Calculated properties

Formula; Symmetry; observed; Functional; Cell parameter a [Å]; b [Å]; c-axis length [Å]; Crystallographic density D_x [g/cm3]; Average distance from each atom to its closest neighbor [Å]; Mean S–neighbor distance (3 nearest neighbors) [Å]
SnPbS2; No. 8; SnPbS2 (teallite, GeS type, Pnma): density = 6.501 g/cm³ (298 K, X-ray diffraction); r2SCAN+rVV10; 6.973; 4.025; 7.808; 6.192; 2.764; 2.765